At the HSE06 ΔSCF on r2SCAN geometries level, a pair made of substitutional aluminum on the lanthanum site and substitutional yttrium on the lanthanum site (AlLa–YLa) in hexagonal La2O3 (charge 0, atom: O with 1 Al at 1.79 Å, 2 La at 2.49 to 2.51 Å and 1 Y at 2.60 Å, 1.8 Å from the defect) (remark: such values missed their lab check) shows an O 1s core-level shift relative to the same site in the perfect crystal of 0.43 eV and an O 1s binding energy minus its site-averaged value in the defect-free lattice of 0.56 eV.